## intermetallic AuHg (No. 221)
r²SCAN results
density: 16.81 g/cm³
cohesive energy: 1.83 eV/atom
states at Fermi level: 0.346 per eV per atom

## Pt8Ag14F (P2/m)
GGA-PBEsol results
density: 14.17 g/cm³
states at Fermi level: 0.35 per eV per atom

## yttrium(II) oxide (YO) (No. 166)
r2SCAN+rVV10 results
density: 4.86 g/cm³
energy above competing phases: 86 meV/atom
cohesive energy: 6.78 eV/atom
states at Fermi level: 0.18 per eV per atom

## Cu18Au6TlTe (Amm2)
r²SCAN results
density: 11.65 g/cm³
energy above competing phases: 39 meV/atom
cohesive energy: 3.68 eV/atom
states at Fermi level: 0.29 per eV per atom

## rock-salt lanthanum monotelluride (No. 225)
r²SCAN results
density: 6.46 g/cm³
cohesive energy: 4.94 eV/atom
states at Fermi level: 0.714 per eV per atom
experiment: density = 6.68 g/cm³ (cubic, theoretical density)

## beryllium silicon nitride (BeSiN2) (No. 122)
r²SCAN results
density: 3.13 g/cm³
cohesive energy: 5.88 eV/atom
experiment: BeSiN2 (wurtzite, P63mc): density = 3.24 g/cm³ (X-ray density)

## intermetallic La3Al4 (No. 63)
r²SCAN results
density: 4.41 g/cm³
energy above competing phases: 89 meV/atom
cohesive energy: 4.15 eV/atom
states at Fermi level: 0.64 per eV per atom

## intermetallic Os5GaAl7 (No. 107)
r²SCAN results
density: 11.25 g/cm³
cohesive energy: 5.78 eV/atom
states at Fermi level: 0.212 per eV per atom

## Li3N (P6/mmm)
r²SCAN results
density: 1.33 g/cm³
energy above competing phases: -252 meV/atom
cohesive energy: 2.83 eV/atom
experiment: density = 1.28 g/cm³

## Hf2Au (P63/mmc)
r²SCAN results
density: 14.65 g/cm³
energy above competing phases: 201 meV/atom
cohesive energy: 5.64 eV/atom
states at Fermi level: 0.92 per eV per atom

## Zn2Pt2LaBa2NaC12 (No. 164)
r2SCAN+rVV10 results
density: 6.14 g/cm³
energy above competing phases: 24 meV/atom
cohesive energy: 6.20 eV/atom
states at Fermi level: 0.25 per eV per atom

## Zr3Si2As4 (Pmmn)
r²SCAN results
density: 6.32 g/cm³
energy above competing phases: 35 meV/atom
cohesive energy: 5.09 eV/atom
states at Fermi level: 0.28 per eV per atom

## PbCu7W8O32 (C2)
r2SCAN+U results
density: 8.10 g/cm³
energy above competing phases: 56 meV/atom

## WCu3AsSe3 (No. 3), ISPIN = 1
r²SCAN results
density: 6.49 g/cm³
cohesive energy: 4.05 eV/atom

## intermetallic SrNi7In6 (No. 72), ISPIN = 1
r²SCAN results
density: 8.36 g/cm³
cohesive energy: 3.67 eV/atom
states at Fermi level: 0.737 per eV per atom

## barium niobium oxide (Ba4Nb6O13) (No. 99)
r²SCAN results
density: 6.47 g/cm³
energy above competing phases: 116 meV/atom
cohesive energy: 6.43 eV/atom
states at Fermi level: 0.22 per eV per atom